r2SCAN+rVV10 predicts that InTeBr in P2<sub>1</sub>/c has a rms displacement at 298 K (Br, a) of 0.194 Å, a rms displacement at 298 K (Br, b) of 0.169 Å and a rms displacement at 298 K (Br, c) of 0.215 Å.
DFT (r2SCAN) predicts that Nb<sub>2</sub>FeNiSn<sub>2</sub> in I-42d (temp. 600 K) has a median free path (heat carriers) of 28 nm, a median speed (heat carriers) of 2.9 km/s and a median lifetime (heat carriers) of 7.8 ps.
r2SCAN with spin–orbit coupling gives electrons in Al2SbAs in P-4m2 a Seebeck coefficient at 600 K (doping 1e+18 per cm³) of -401 μV/K, a Seebeck coefficient at 600 K (doping 1e+19 per cm³) of -218 μV/K and a Seebeck coefficient at 600 K (doping 1e+20 per cm³) of -108 μV/K.
DFT (r2SCAN) predicts that Mn3GaN in Pm-3m (remark: has imaginary modes) has a most imaginary phonon frequency of -21 cm-1 and a highest phonon frequency of 584 cm-1.
DFT (r2SCAN) gives AgInSnS4 in Imma a strongest infrared line of 214 cm-1, a strongest infrared line's intensity of 732 km/mol, a total infrared intensity of 2335 km/mol and a highest polar longitudinal frequency of 351 cm-1.
r2SCAN+rVV10 predicts that CsDyCdSe<sub>3</sub> in Cmcm has a highest phonon frequency of 222 cm-1, a highest longitudinal phonon frequency at gamma of 222 cm-1, a mean phonon frequency of 111 cm-1, a Debye temperature of the mean phonon frequency of 213 K, a widest phonon gap of 0 cm-1 and a zero point energy of 20.6 meV/atom.
DFT (r2SCAN) predicts that BaCuScS<sub>3</sub> in Cmcm has a vibrational free energy (50 K) of 34 meV/atom, a vibrational free energy (100 K) of 31 meV/atom, a vibrational free energy (200 K) of 13 meV/atom, a vibrational free energy (298 K) of -15 meV/atom, a vibrational free energy (600 K) of -143 meV/atom and a vibrational free energy (1000 K) of -372 meV/atom.
DFT (r2SCAN) gives Li2PdF6 in P42/mnm an energy above hull of 0.0 meV/atom, a cohesive energy of 3.69 eV/atom and a density of 4.06 g/cm³. In the lab, Li2PdF6 (P42/mnm) shows a density of 4 g/cm³ (Na2SnF6 type, pycnometry).